Simulation summary

At the AFQMC on cohesion (with the RPA's size correction) level, rhombohedral SbSiTe₃ (R3̄, rhombohedral) shows an AFQMC cohesive energy of 3.07 eV per atom and a proportion of the cohesion energy arising from correlation effects of 68 %.
According to AFQMC on cohesion (with the RPA's size correction), rhombohedral Mg₂InSbO₆ (R3, rhombohedral) has an AFQMC cohesive energy of 4.763 eV per atom and a proportion of the cohesion energy arising from correlation effects of 41 %.
According to AFQMC on cohesion (with the RPA's size correction), orthorhombic CaAgAsO₄ (Cmcm, orthorhombic) has an AFQMC cohesive energy of 4.568 eV per atom and a proportion of the cohesion energy arising from correlation effects of 44 %.
At the AFQMC on cohesion (with the RPA's size correction) level, Al2CS (P-3m1) shows an AFQMC cohesive energy of 5.196 eV per atom and a proportion of the cohesion energy arising from correlation effects of 32 %.
At the AFQMC on cohesion (with the RPA's size correction) level, Ba4BiSbO (I4mm) shows an AFQMC cohesive energy of 3.92 eV per atom and a proportion of the cohesion energy arising from correlation effects of 41 %.
At the AFQMC on cohesion (with the RPA's size correction) level, tetragonal ZnBe₃Se₄ (I4̄2m, tetragonal) shows an AFQMC cohesive energy of 3.761 eV per atom and a proportion of the cohesion energy arising from correlation effects of 31 %.
According to AFQMC on cohesion (with the RPA's size correction), rhombohedral InF₃ (R3̄c, rhombohedral) has an AFQMC cohesive energy of 4.033 eV per atom and a proportion of the cohesion energy arising from correlation effects of 30 %. In the lab, it shows a cohesive energy of 4.31 eV per atom (heats of formation).
According to AFQMC on cohesion (with the RPA's size correction), LiZn2InSe4 (I-42m) has an AFQMC cohesive energy of 3.13 eV per atom and a proportion of the cohesion energy arising from correlation effects of 37 %.
According to AFQMC on cohesion (with the RPA's size correction), monoclinic LiZnBO₃ (Cc, monoclinic) has an AFQMC cohesive energy of 5.178 eV per atom and a proportion of the cohesion energy arising from correlation effects of 30 %.
According to AFQMC on cohesion (with the RPA's size correction), NaAlO2 (Fd-3m) has an AFQMC cohesive energy of 5.11 eV per atom and a proportion of the cohesion energy arising from correlation effects of 31.2 %.
According to AFQMC on cohesion (with the RPA's size correction), tetragonal BeSeO₄ (I4̄, tetragonal) has an AFQMC cohesive energy of 4.349 eV per atom and a proportion of the cohesion energy arising from correlation effects of 47 %.
According to AFQMC on cohesion (with the RPA's size correction), orthorhombic RbOH (Cmc2₁, orthorhombic) has an AFQMC cohesive energy of 3.42 eV per atom and a proportion of the cohesion energy arising from correlation effects of 40 %.
According to AFQMC on cohesion (with the RPA's size correction), C54 RuAl₂ has an AFQMC cohesive energy of 5.45 eV per atom and a proportion of the cohesion energy arising from correlation effects of 68 %.
At the AFQMC on cohesion (with the RPA's size correction) level, stannite Ag₂ZnSnS₄ shows an AFQMC cohesive energy of 3.323 eV per atom and a proportion of the cohesion energy arising from correlation effects of 46 %.
At the AFQMC on cohesion (with the RPA's size correction) level, Sr2MgTeO6 (C2/m) shows an AFQMC cohesive energy of 4.966 eV per atom and a proportion of the cohesion energy arising from correlation effects of 42 %.
At the AFQMC on cohesion (with the RPA's size correction) level, monoclinic In₂Ti₂O₇ (C2/m, monoclinic) shows an AFQMC cohesive energy of 5.645 eV per atom and a proportion of the cohesion energy arising from correlation effects of 42 %.
According to AFQMC on cohesion (with the RPA's size correction), tetragonal Al₂SiTe (I4̄2d, tetragonal) has an AFQMC cohesive energy of 3.79 eV per atom and a proportion of the cohesion energy arising from correlation effects of 38.9 %.
According to AFQMC on cohesion (with the RPA's size correction), scheelite SrWO4 (I41/a) has an AFQMC cohesive energy of 6.41 eV per atom and a proportion of the cohesion energy arising from correlation effects of 43 %.
According to AFQMC on cohesion (with the RPA's size correction), spinel CdAl₂O₄ has an AFQMC cohesive energy of 5.52 eV per atom and a proportion of the cohesion energy arising from correlation effects of 34 %.
According to AFQMC on cohesion (with the RPA's size correction), monoclinic SiAsSe (C2/m, monoclinic) has an AFQMC cohesive energy of 3.724 eV per atom and a proportion of the cohesion energy arising from correlation effects of 52 %.
At the AFQMC on cohesion (with the RPA's size correction) level, rock-salt PbTe (Fm-3m) shows an AFQMC cohesive energy of 3.265 eV per atom and a proportion of the cohesion energy arising from correlation effects of 60 %. When it is measured, the cohesive energy is 465 kJ/mol (heats of formation).
At the AFQMC on cohesion (with the RPA's size correction) level, tetragonal γ-LiAlO₂ shows an AFQMC cohesive energy of 5.69 eV per atom and a proportion of the cohesion energy arising from correlation effects of 28 %.
According to AFQMC on cohesion (with the RPA's size correction), α-PbO2-type MgF₂ has an AFQMC cohesive energy of 4.953 eV per atom and a proportion of the cohesion energy arising from correlation effects of 22 %. Experimentally, MgF2 (P42/mnm) has a cohesive energy of 363.7 kcal/mol (298 K).
According to AFQMC on cohesion (with the RPA's size correction), BiAsO4 (I41/a) has an AFQMC cohesive energy of 4.27 eV per atom and a proportion of the cohesion energy arising from correlation effects of 59.8 %.
According to AFQMC on cohesion (with the RPA's size correction), orthorhombic Cu₂GeTeS₂ (Imm2, orthorhombic) has an AFQMC cohesive energy of 3.603 eV per atom and a proportion of the cohesion energy arising from correlation effects of 53 %.
At the AFQMC on cohesion (with the RPA's size correction) level, orthorhombic CsLi₂Sb (Pmmn, orthorhombic) shows an AFQMC cohesive energy of 2.42 eV per atom and a proportion of the cohesion energy arising from correlation effects of 45 %.
At the AFQMC on cohesion (with the RPA's size correction) level, wurtsalt ZnZrN₂ (P3m1, trigonal) shows an AFQMC cohesive energy of 5.442 eV per atom and a proportion of the cohesion energy arising from correlation effects of 44 %.
According to AFQMC on cohesion (with the RPA's size correction), rhombohedral Ba₂Mg(BO₃)₂ (R3̄m, rhombohedral) has an AFQMC cohesive energy of 6.15 eV per atom and a proportion of the cohesion energy arising from correlation effects of 30 %.
At the AFQMC on cohesion (with the RPA's size correction) level, CdI2-type MgI2 (P-3m1) shows an AFQMC cohesive energy of 2.741 eV per atom and a proportion of the cohesion energy arising from correlation effects of 36 %. As measured, MgI2 (P-3m1) has a cohesive energy of 180 kcal/mol.
According to AFQMC on cohesion (with the RPA's size correction), K3Li3P2 (R-3m) has an AFQMC cohesive energy of 2.35 eV per atom and a proportion of the cohesion energy arising from correlation effects of 45.7 %.
According to AFQMC on cohesion (with the RPA's size correction), BaBe3O4 (P-62c) has an AFQMC cohesive energy of 5.928 eV per atom and a proportion of the cohesion energy arising from correlation effects of 27 %.
According to AFQMC on cohesion (with the RPA's size correction), tetragonal Mg₂BeN₂ (I4/mmm, tetragonal) has an AFQMC cohesive energy of 4.20 eV per atom and a proportion of the cohesion energy arising from correlation effects of 39 %.